Computed values

Fe6GeV (space group #166)
functional: DFT (r2SCAN)
remark: 39% if the elements aren't told apart
relative area of the most exposed facet family in the Wulff construction: 29.1 %

Ag2CdS3SiTe (space group #8), point defect Os_{Ag}
functional: r2SCAN, against HSE06's band edges
donor depth below Ec: 0.58 eV
acceptor transition level relative to the valence band maximum: 1.42 eV
depth of the deepest CTL from the closest band edge: 0.58 eV

C3TaTi5 (space group #12), (100)-oriented surface
functional: DFT (r2SCAN)
ΔE_ads of undissociated H2 at the r²SCAN level: -0.29 eV

HRb3Se2 (space group #14)
functional: hybrid DFT (HSE06)
calculated lowest direct bandgap: 2.34 eV
bandgap calculated with spin–orbit coupling (SOC): 2.30 eV